Relaxed structures from a DFT study of the reaction H2O* + O* → 2 OH* on Si-terminated Mo3Si(110) precovered with 11.8 O per nm²

They can include metastable forms and reference structures, such as a clean host or a free molecule. Learned potentials proposed many of the starting structures, and made any amorphous part.

A slab (Mo48O16Si24), relaxed in rev-vdW-DF2 with the first 32 atoms held:
88
Lattice="11.9807 0 0 -3.9936 11.2955 0 0 0 22.5" pbc="T T F"
Si 5.99 0 6
Si 9.984 1.412 6
Si 1.997 2.824 6
Si 5.99 4.236 6
Si -1.997 5.648 6
Si 1.997 7.06 6
Si 5.99 8.472 6
Si -1.997 9.884 6
Mo 0.499 0.706 6.865
Mo 3.494 0.706 6.865
Mo -0.499 3.53 6.865
Mo 8.486 3.53 6.865
Mo 4.493 6.354 6.865
Mo 7.488 6.354 6.865
Mo 0.499 9.178 6.865
Mo 3.494 9.178 6.865
Mo 7.987 0.706 7.729
Mo 5.99 2.118 7.729
Mo 3.994 3.53 7.729
Mo 1.997 4.942 7.729
Mo 0 6.354 7.729
Mo -1.997 7.766 7.729
Mo 7.987 9.178 7.729
Mo 5.99 10.589 7.729
Mo 1.498 2.118 8.594
Mo 10.483 2.118 8.594
Mo 6.489 4.942 8.594
Mo 9.485 4.942 8.594
Mo 2.496 7.766 8.594
Mo 5.491 7.766 8.594
Mo -1.498 10.589 8.594
Mo 1.498 10.589 8.594
Si 7.935 2.819 9.441
Si 0.044 4.244 9.424
Si 0.029 0.026 9.484
Si 3.953 1.44 9.476
Si 3.989 5.679 9.47
Si 7.984 7.066 9.456
Si 0.011 8.424 9.488
Si 4.002 9.874 9.479
Mo 9.418 0.661 10.345
Mo 6.473 0.786 10.331
Mo 5.433 3.52 10.298
Mo 2.527 3.588 10.317
Mo -1.508 6.39 10.338
Mo 6.521 9.25 10.343
Mo 1.456 6.324 10.425
Mo -2.525 9.142 10.361
Mo 9.996 3.476 10.966
Mo -0.006 10.562 11.024
Mo 2.064 9.273 11.143
Mo -0.009 2.09 11.22
Mo 8.058 4.897 11.174
Mo 6.087 6.326 11.176
Mo 4.065 7.733 11.195
Mo 2.036 0.659 11.361
Mo 0.272 4.85 12.04
Mo 4.528 2.138 12.14
Mo 7.377 2.055 12.146
Mo 3.626 4.989 12.138
Mo 8.602 7.666 12.089
Mo 7.485 10.7 12.134
Mo -0.599 7.676 12.21
Mo 4.47 10.62 12.157
Si 1.908 3.041 12.731
Si 6.127 4.235 12.723
Si 5.986 8.539 12.731
Si 1.962 7.134 12.776
Si 9.788 4.796 13.127
O -2.646 10.96 13.145
O 11.318 1.276 13.153
O 2.772 1.746 13.24
Si 9.892 2.118 13.168
O 3.533 6.854 13.2
O 6.813 7.21 13.228
O 2.596 9.988 13.152
Si 1.229 10.939 13.248
Si -1.311 9.98 13.275
O 8.629 1.069 13.502
O 5.792 1.192 13.527
O -0.906 5.8 13.488
O 4.731 3.876 13.577
O 1.96 4.463 13.571
O -1.992 8.481 13.602
O 6.03 9.942 13.607
O 0.85 7.699 13.766
O 9.833 3.455 14.177
O -0.048 10.492 14.256
